Calculations on a Ga atom (bonded to 5 O; 3.92 Å from the defect) at interstitial H (charge -1; as a hydroxyl; nearest metals Ga at 2.5 Å, Ga at 2.5 Å, Ga at 2.6 Å, Ga at 3.0 Å and Ga at 3.1 Å) in amorphous gallium zinc oxide with an atomic Ga:Zn ratio of 2:1 with r²SCAN (remark: such values missed their lab check; a learned potential made the glass; metals trap two of the electrons; includes a lasting rearrangement of the glass) yield a quadrupole coupling C_Q of ⁷¹Ga of 10.9 MHz and a field-gradient asymmetry η of 0.51.